Computed values

When Zr2FeGe (space group P21/m) is calculated with DFT (r2SCAN), the worst-axis ρ_0λ is 47.3 ×10⁻¹⁶ Ω m².
We ran DFT (r2SCAN) on LaTi2Sn (space group Cmcm) and found that its worst-axis ρ_0λ is 60.4 ×10⁻¹⁶ Ω m² and its transport spin polarisation is 18 %.
We ran DFT (r2SCAN) on Ti3Zn7 (space group C2/m) and found that its worst-axis ρ_0λ is 26.3 ×10⁻¹⁶ Ω m² and its transport spin polarisation is 6 %.
We ran r²SCAN+U on Tl3NpI8 (space group C222) and found that its worst-axis ρ_0λ is 444 ×10⁻¹⁶ Ω m² and its transport spin polarisation is -1 %.
We ran DFT (r2SCAN) on ZrCrSi (space group P4/nmm) and found that its worst-axis ρ_0λ is 57.2 ×10⁻¹⁶ Ω m².
We ran DFT (r2SCAN) on Ba3Al2 (space group Cmmm) and found that its worst-axis ρ_0λ is 45.9 ×10⁻¹⁶ Ω m².
We ran r²SCAN+rVV10 on NpSn2S4 (space group Cmmm) and found that its worst-axis ρ_0λ is 752 ×10⁻¹⁶ Ω m².
When Sc3CoIr2 (space group Cmmm) is calculated with DFT (r2SCAN), the worst-axis ρ_0λ is 29.5 ×10⁻¹⁶ Ω m² and the transport spin polarisation is -4 %.
We ran DFT (r2SCAN) on SrCaGa4 (space group Imm2) and found that its worst-axis ρ_0λ is 55.4 ×10⁻¹⁶ Ω m².
We ran DFT (r2SCAN) on NbRuB3 (space group Cmcm) and found that its worst-axis ρ_0λ is 28.8 ×10⁻¹⁶ Ω m².
When Pd3Ge (space group Pnma) is calculated with DFT (r2SCAN), the worst-axis ρ_0λ is 40.5 ×10⁻¹⁶ Ω m².
We ran DFT (r2SCAN) on LaZrS3 (space group Pnma) and found that its worst-axis ρ_0λ is 660 ×10⁻¹⁶ Ω m².
We ran DFT (r2SCAN) on CeHg3 (space group P63/mmc) and found that its worst-axis ρ_0λ is 19.7 ×10⁻¹⁶ Ω m².
When Pd8Se (space group I4/mmm) is calculated with DFT (r2SCAN), the worst-axis ρ_0λ is 10.6 ×10⁻¹⁶ Ω m².
When Ba2MgRh4Sn3 (space group P-4m2) is calculated with DFT (r2SCAN), the worst-axis ρ_0λ is 26.8 ×10⁻¹⁶ Ω m².
We ran DFT (r2SCAN) on MgZn14Ga (space group Amm2) and found that its worst-axis ρ_0λ is 13.9 ×10⁻¹⁶ Ω m².